DFT results

## monoclinic Al<sub>6</sub>Rh<sub>3</sub>Ni<sub>2</sub>Co [No. 6]
hybrid DFT (HSE06) results
magnetization M: 0.08 μ_B/atom